Computed values

With the RPA on parting layers (on PBEsol's orbitals, with r2SCAN+rVV10's spacing and relaxation), we obtain for S3 Sb1 Sc1 (space group P2_1/m) an exfoliation energy per unit area at the RPA level of 15.5 meV Å⁻².
With the RPA on parting layers (on PBEsol's orbitals, with r2SCAN+D4's spacing and relaxation), we obtain for S1 Si1 Te1 (space group P2_1/c) an exfoliation energy per unit area at the RPA level of 11.1 meV Å⁻².
Calculations on 2H-tungsten diselenide with the RPA on parting layers (on PBEsol's orbitals, with r2SCAN+D4's spacing and relaxation) yield an exfoliation energy per unit area at the RPA level of 21.1 meV Å⁻².
Calculations on bismuthyl nitrate (space group Aem2) with the RPA on parting layers (on PBEsol's orbitals, with r2SCAN+D4's spacing and relaxation) yield an exfoliation energy per unit area at the RPA level of 13.8 meV Å⁻².
Calculations on Hg2 O4 Si1 (space group Fddd) with the RPA on parting layers (on PBEsol's orbitals, with r2SCAN+D4's spacing and relaxation) yield an exfoliation energy per unit area at the RPA level of 45.0 meV Å⁻².
Calculations on Al1 Cu1 P2 S6 (space group R3) with the RPA on parting layers (on PBEsol's orbitals, with r2SCAN+D4's spacing and relaxation) yield an exfoliation energy per unit area at the RPA level of 15.9 meV Å⁻².
With the RPA on parting layers (on PBEsol's orbitals, with r2SCAN+rVV10's spacing and relaxation), we obtain for Ga2 Se5 (space group C2/m) an exfoliation energy per unit area at the RPA level of 16.8 meV Å⁻².
With the RPA on parting layers (on PBEsol's orbitals, with r2SCAN+rVV10's spacing and relaxation), we obtain for Au1 I3 La4 O4 (space group Amm2) an exfoliation energy per unit area at the RPA level of 13.1 meV Å⁻².